DFT results

pair of neutral Li and Au atoms in vacuum, zero of energy at infinitely separated atoms, lowest electronic state obtained / scalar-relativistic PBE0 (remark: not checked against measurements) / interaction energy (0.125 Å apart) 9759.1 eV / interaction energy (0.15 Å apart) 6927.2 eV / interaction energy (0.2 Å apart) 3831.0 eV / interaction energy (0.25 Å apart) 2349.7 eV / interaction energy (0.3 Å apart) 1548.2 eV / interaction energy (0.35 Å apart) 1061.7 eV